## single gas-phase pair of neutral He and I atoms, spin treatment: unrestricted, state: lowest found
scalar-relativistic r2SCAN results
⟨S²⟩ value at R = 0.8 Å: 0.76
⟨S²⟩ value at R = 0.9 Å: 0.76
⟨S²⟩ value at R = 1 Å: 0.75
⟨S²⟩ value at R = 1.1 Å: 0.75
⟨S²⟩ value at R = 1.2 Å: 0.75
⟨S²⟩ value at R = 1.3 Å: 0.75

## amorphous InGaZnO4 (cooled at 3 K/ps), Ga atom (bonded to 4 O; 2.87 Å from the defect) at an O vacancy holding one H (charge +1; as H on metal; the missing O was bonded to 1 Ga and 2 Zn; nearest metals Ga at 1.5 Å, Zn at 2.0 Å, Zn at 2.6 Å, Ga at 2.9 Å and Ga at 2.9 Å)
LAK on r2SCAN geometries results
remark: such values missed their lab check; a learned potential made the glass; includes a lasting rearrangement of the glass
C_Q(⁷¹Ga): -13.6 MHz

## interstitial Ru atom in organosilicate glass (SiCOH) with CH3:Si = 1:1, EF at midgap
DFT (r2SCAN) results
remark: not checked against measurements; the glass is a bond-switching model; a higher charge may be more stable
stable charge state q: 0.00 e

## As dangling bond (backed by one As, one Ga and one In) with added F near the interface of Al2O3 on As-terminated In0.5Ga0.5As(001), 0.9 Å into the In0.5Ga0.5As from its upper (001) interface with Al2O3, arsenic-terminated (interface 1)
hybrid DFT (HSE06) results
remark: one site in one model; a lower structure may be missing; the passivant doesn't stay bonded at the defect; the defect moves or rebonds away from this site; this method missed its lab check
defect transition level (-1/-2) above EV of In0.5Ga0.5As: 0.35 eV

## gaseous OsOF4⁻, anion of: tetrafluorooxoosmium
ωB97M-V//ωB97X-D3(BJ) results
ground state multiplicity M: 2

## one In atom on free-standing monolayer h-BN with a four-atom hole (one N and its three neighbours)
rev-vdW-DF2 on r2SCAN+rVV10 geometries results
remark: the same calculation in r2SCAN+rVV10 missed its lab check
E_bind at the most favourable binding site, free-atom reference, positive when bound: 4.87 eV
energy relative to an adatom on the pristine sheet at its deepest site: -4.58 eV

## the gas-phase ion-pair formation e⁻ + SiH2(CF3) → SiH(CF3)⁺ + H⁻ + e⁻
CCSD(T)//ωB97X-D3(BJ) results
remark: not checked against measurements
thermochemical onset at 0 K: 11.73 eV

## Al(hfac)I2 adsorbed on Al-terminated θ-CuAl2(001), hfac: hexafluoroacetylacetonate
r2SCAN+rVV10//rev-vdW-DF2 results
remark: the same calculation in rev-vdW-DF2 missed its lab check; an adsorbate has partly split; some starts fell apart, so it may be short-lived
E_ads (negative if bound): -3.09 eV
formation energy (against Al(s), HI(g), H2O(g), CH4(g), HF(g) and H2(g)): 3.59 eV